Computed values

formula  system  functional  remark  soft-mode frequency ω_s in the a direction [cm^-1]  soft phonon frequency for polarization along b [cm^-1]  ω_soft (E ∥ c) [cm^-1]  proportion of the ionic dielectric response along a arising from the soft phonon  proportion of the ionic dielectric response along b arising from the soft phonon  proportion of the ionic dielectric response along c arising from the soft phonon
LaLuO₃ perovskite  (110) thin film at a biaxial misfit strain of -2%, Pnma symmetry, a ≤ b in pseudocubic notation  LDA  the same calculation in r2SCAN+rVV10 missed its lab check; r2SCAN+rVV10 missed a lab check of how strain shifts anatase's soft mode  138  138  93  0.17  0.17  0.26